DFT results

| Crystal | System | Method | Harmonic frequency of the adsorbate's highest mode (frozen substrate) [cm⁻¹] | Harmonic frequency of the adsorbate's 2nd highest mode (frozen substrate) [cm⁻¹] | 3rd highest harmonic vibrational frequency of the guest (sheet fixed) [cm⁻¹] | Adsorbate harmonic frequency with the sheet frozen (4th highest mode) [cm⁻¹] |
|---|---|---|---|---|---|---|
| one HCl molecule on free-standing graphene with a 10-atom vacancy cluster (two fused rings) edged by 8 C-H groups (one H per rim carbon) | at the transition state for passing through | r2SCAN+rVV10 | 2873 | 304 | 209 | 146 |